HSE12s predicts that Zr₃SeTe₅ (P3m1) has a theoretical band gap of 0.00 eV. r²SCAN gives GaPd₃Ca₂ (R3̄m) a theoretical band gap of 0.00 eV.